First-principles data

Compound, System, Theory, Remark, Result
antipolar o-HfO2 (Pbca), "in-plane lattice fixed to the polar phase's (101) plane at +3% biaxial strain, most stable orientation of this phase", r2SCAN+rVV10, -, effective coordination of Hf atoms 6.8; average bond distance of Hf to its bonded neighbors 2.146 Å; effective coordination of O atoms 3.4; average bond distance of O to its bonded neighbors 2.145 Å
"single Mg adatom on Si(100)-(2×1), with one OH and one H on each dimer, and every OH on the same side of the row", -, PBEsol, "the same calculation in r2SCAN+rVV10 missed its lab check on metal adatoms; the adatom is only metastable, as it can react with the surface", adatom binding energy relative to the free atom (negative = bound) -0.991 eV
an isolated pair of neutral La and Re atoms, "lowest electronic state found, spin-unrestricted", scalar-relativistic r2SCAN, -, number of spin-up minus spin-down electrons with the atoms 2 Å apart 2; number of spin-up minus spin-down electrons with the atoms 2.2 Å apart 2
H-terminated Si0.5Ge0.5(100)-(2×1) (one H per dimer atom) after adsorption of 13.1 O atoms/nm², 1.23 nm² surface cell, r2SCAN+rVV10, "a rebuilt layer, which a real surface needn't reach; one random arrangement of the alloy", back-bond scission count per cell 19